Compound, Space group, Theory, Remark, CBM effective mass [m0]
magnesium tantalum oxide (Mg₂Ta₂O₇), #12, optB88-vdW, -, 1.74
BN, P-6m2, HLE16, doubtful, 1.44